DFT results

Task: estimate the r²SCAN result for a Ga atom (bonded to 5 O; 3.64 Å from the defect) at an O vacancy (charge 0; the missing O was bonded to 1 In and 2 Zn; nearest metals Zn at 1.4 Å, In at 1.7 Å, Zn at 1.8 Å, In at 3.2 Å and Zn at 3.5 Å) in a-InGaZnO4 cooled at a rate of 270 × 10¹² K/s (remark: not checked against measurements; a learned potential made the glass; the structure isn't a minimum in HSE06; with the core hole its sign may differ).
Answer: Ga 1s binding energy shift in the initial-state approximation, relative to the Ga mean in the pristine film 0.06 eV and initial-state Ga 1s core-level binding energy shift relative to the same atom in the defect-free structure 0.06 eV